{"formula": "(0001) CsHg(NO3)Br2 surface", "sg": "P63/mmc", "xc": "r2SCAN+rVV10", "semilocal EA [eV]": 2.76, "ionisation energy I at the semilocal level [eV]": 5.98}
{"formula": "(010) orthorhombic CaHfO3 surface", "xc": "r2SCAN+rVV10", "remark": "from the mean of two faces 1.5 eV apart; about 1.2 eV more on a face of like energy", "semilocal EA [eV]": 0.63, "ionisation energy I at the semilocal level [eV]": 5.67}
{"formula": "(10-1) AlV3O9 surface", "sg": "C2/c", "xc": "r2SCAN+rVV10", "remark": "from the mean of two faces 0.4 eV apart; about 1.1 eV less on a face of like energy", "semilocal EA [eV]": 6.76, "ionisation energy I at the semilocal level [eV]": 9.49}
{"formula": "(0001) Ca4Ta2O9 surface", "sg": "P-3c1", "xc": "r2SCAN", "semilocal EA [eV]": -1.30, "ionisation energy I at the semilocal level [eV]": 3.81}
{"formula": "(110) CsCuO surface", "sg": "Cmcm", "xc": "r2SCAN", "semilocal EA [eV]": 0.33, "ionisation energy I at the semilocal level [eV]": 1.65}
{"formula": "TbAgTe2", "sg": "P-421m", "case": "(001) surface", "xc": "r2SCAN+rVV10", "remark": "4f levels left out", "semilocal EA [eV]": 3.95, "ionisation energy I at the semilocal level [eV]": 5.07}
{"formula": "(100) CdMnI4 surface", "sg": "C2/m", "xc": "r2SCAN+rVV10", "semilocal EA [eV]": 4.22, "ionisation energy I at the semilocal level [eV]": 6.05}
{"formula": "In2Ti2O7", "sg": "C2/m", "case": "(110) surface", "xc": "r2SCAN+rVV10", "remark": "about 0.6 eV less on a face of like energy", "semilocal EA [eV]": 4.01, "ionisation energy I at the semilocal level [eV]": 7.81}
{"formula": "(11-1) ZrSnO4 surface", "sg": "P2/c", "xc": "r2SCAN+rVV10", "remark": "about 0.5 eV less on a face of like energy", "semilocal EA [eV]": 3.61, "ionisation energy I at the semilocal level [eV]": 7.78}
{"formula": "(10-10) BaSn3O4 surface", "sg": "P-62c", "xc": "r2SCAN+rVV10", "semilocal EA [eV]": 2.78, "ionisation energy I at the semilocal level [eV]": 4.88}
{"formula": "(111) Mn(NO3)2 surface", "sg": "Pa-3", "xc": "r2SCAN+rVV10", "semilocal EA [eV]": 4.39, "ionisation energy I at the semilocal level [eV]": 6.82}
{"formula": "(0001) Ge2As2Se5 surface", "sg": "P-3m1", "xc": "r2SCAN+rVV10", "semilocal EA [eV]": 4.50, "ionisation energy I at the semilocal level [eV]": 5.02}
{"formula": "(100) orthorhombic Ca3Mn2O7 surface", "sg": "Cmc21", "xc": "r2SCAN", "semilocal EA [eV]": 2.74, "ionisation energy I at the semilocal level [eV]": 4.18}
{"formula": "(110) Ba5SiO4Br6 surface", "sg": "C2/c", "xc": "r2SCAN+rVV10", "semilocal EA [eV]": 1.09, "ionisation energy I at the semilocal level [eV]": 6.17}
{"formula": "(10-10) wadeite-type Rb2HfSi3O9 surface", "xc": "r2SCAN+rVV10", "semilocal EA [eV]": 1.18, "ionisation energy I at the semilocal level [eV]": 6.79}
{"formula": "(10-10) wurtzite CdTe surface", "sg": "P63mc", "measured": "CdTe (F-43m): ionisation energy = 5.78 eV; CdTe (zinc blende, F-43m): electron affinity = 4.28 eV (300 K)", "xc": "r2SCAN+rVV10", "semilocal EA [eV]": 4.32, "ionisation energy I at the semilocal level [eV]": 5.54}